Computed values

We ran r2SCAN on Sc2Ti11Mo8Pt3B24 (Pmmm, orthorhombic) (element: Pt) and found that its surface energy of the lowest termination of the easiest face is 1.61 J/m², its work function of the lowest termination of the easiest face is 4.97 eV and its share of Pt in the easiest face as seen from above is 82 %.
When Y4ON3 (R-3m) is calculated with r2SCAN+rVV10, the surface energy of the lowest termination of the easiest face is 1.39 J/m² and the work function of the lowest termination of the easiest face is 2.51 eV.
We ran r2SCAN on BaSc8As4Se6 (P2_1/m, monoclinic) and found that its surface energy of the lowest termination of the easiest face is 0.55 J/m².
When Ta8InTe (P4/nmm, tetragonal) is calculated with r2SCAN+rVV10, the surface energy of the lowest termination of the easiest face is 0.50 J/m².
When Cs2Zr9Ru12Al5Sn2 (P-4m2) is calculated with PBEsol, the surface energy of the lowest termination of the easiest face is 0.02 J/m² and the work function of the lowest termination of the easiest face is 1.58 eV.
When KLa7Pt2Rh2Te6 (P-3m1, trigonal) is calculated with r2SCAN+rVV10, the surface energy of the lowest termination of the easiest face is 0.53 J/m² and the work function of the lowest termination of the easiest face is 1.46 eV.
We ran r2SCAN on CsMg2Rh8Ge2As3 (P4/mmm, tetragonal) and found that its surface energy of the lowest termination of the easiest face is 0.32 J/m² and its work function of the lowest termination of the easiest face is 1.16 eV.
We ran r2SCAN on Ba2Sr4Y3W6N18 (I4/mmm, tetragonal) and found that its surface energy of the lowest termination of the easiest face is 0.31 J/m².
When Sc3CO2 (C2/c, monoclinic) is calculated with r2SCAN, the surface energy of the lowest termination of the easiest face is 1.34 J/m² and the work function of the lowest termination of the easiest face is 1.76 eV.
When BaYGaTaN3 (P2_1/m, monoclinic) is calculated with r2SCAN, the surface energy of the lowest termination of the easiest face is 0.44 J/m².
We ran r2SCAN on Ba4Ti6HO13 (I4/mmm, tetragonal) and found that its surface energy of the lowest termination of the easiest face is 0.40 J/m² and its work function of the lowest termination of the easiest face is 0.83 eV.
We ran r2SCAN on La2Ac2AlN3 (I4mm, tetragonal) and found that its surface energy of the lowest termination of the easiest face is 0.66 J/m² and its work function of the lowest termination of the easiest face is 2.23 eV.